Simulation summary

DFT-LDA predicts that Na$_{2}$Cd$_{3}$Se$_{2}$S$_{2}$ [Cmm2, #35] (remark: doubtful: it includes the strain energy of another functional's geometry) has an excess enthalpy over a mechanical mixture of P$\bar{4}$3m Na$_{2}$Cd$_{3}$S$_{4}$ and P$\bar{4}$3m Na$_{2}$Cd$_{3}$Se$_{4}$ of -0.506 meV/atom.